We ran PBEsol on HSE06 geometries on a cadmium atom occupying a silicon lattice site (Cd(Si)) in 4H-SiC (4H polytype, charge -1, spin 1/2, on the hexagonal site of Si, about C1 symmetry, nucleus: C with 3 Si at 1.81 to 1.84 Å and 1 Cd at 2.15 Å, 3.5 Å from the atom with the most spin) and found that its carbon-13 contact hyperfine coupling is 11.6 MHz, its ¹³C anisotropic hyperfine parameter b (A∥ = a + 2b) is 16.6 MHz and its local spin population from Voronoi analysis is 0.169 electrons. We ran HSE on S on C's site next to a vacancy of C in C (Fd-3m) (charge -1, spin 1/2, about D3d symmetry, nucleus: C with 4 C at 1.53 to 1.55 Å, 4.08 Å from the atom with the most spin, mean of 12 alike) and found that its carbon-13 contact hyperfine coupling is 4.29 MHz, its ¹³C anisotropic hyperfine parameter b (A∥ = a + 2b) is 0.42 MHz, its local spin population from Voronoi analysis is 0.003 electrons, its local s-channel spin population (PAW-sphere projection) is 0.001 electrons and its net p-electron spin within the atom's projector augmented-wave sphere is 0.002 electrons.